First-principles data

trigonal La$_{6}$HfNbBi$_{10}$ (P-31m)
functional: TM
remark: doubtful: it includes the strain energy of another functional's geometry
enthalpy of formation: -0.84 eV atom⁻¹

tetragonal silver(II) sulfate (I-4)
functional: PBEsol+D3
remark: doubtful: it includes the strain energy of another functional's geometry
enthalpy of formation: -0.97 eV atom⁻¹